DFT results

We ran r²SCAN+rVV10 with HSE06 band edges on a MgAu(100) (Pm3̄m) contact on ZnSb₂O₆(100) (P4₂/mnm) (remark: this method failed a lab check: a barrier's change between two metals on one substrate) and found that its barrier height ΦBn is -0.09 eV and its barrier height ΦBp is 2.90 eV. We ran DFT (r2SCAN) on V3Mo on amorphous Al2O3 (remark: a learned potential made the glass; this method failed a lab check: effective work function on HfO₂) and found that its effective work function (EWF) is 3.916 eV. We ran a dielectric-dependent hybrid + SOC on an AgNbO₃/SrTiO₃ heterostructure, (001) orientation, at the in-plane lattice constant of SrTiO₃ and found that its valence band lineup (AgNbO₃ measured from SrTiO₃) is 0.602 eV, its calculated energy gap of AgNbO₃ is 2.178 eV and its calculated energy gap of SrTiO₃ is 3.447 eV. When a largely disordered Al₃Ca/amorphous HfO₂ gate stack is calculated with r²SCAN with HSE06 band edges (remark: a learned potential made the glass; doubtful), the barrier height ΦBp is 4.528 eV. We ran r²SCAN+rVV10 with HSE06 band edges on the KLaO₂(0001) (R3̄m)/AgInO₂(112̄0) (R3̄m) heterojunction and found that its valence band lineup (KLaO₂ measured from AgInO₂) is 0.87 eV and its conduction band lineup (KLaO₂ measured from AgInO₂) is 4.38 eV. We ran DFT (r2SCAN) on nitrogen replacing silicon at the interface of C54 TiSi₂(111) on Si(001) (areal density 1.12 × 10¹⁴ cm⁻²) (remark: another sort of site lies lower; an idealized interface; this method failed its lab check) and found that its ΔSBH for electrons (doped − undoped) is 0.08 eV. When a crystalline NbZr/amorphous ZrO₂ gate stack is calculated with r²SCAN with HSE06 band edges (remark: a learned potential made the glass; doubtful), the barrier height ΦBp is 4.276 eV. When Co₂FeSi(110) (Fm3̄m) on top of SiO₂(100) (P4₁2₁2) is calculated with r²SCAN+rVV10, the minimum interfacial distance is 1.76 Å.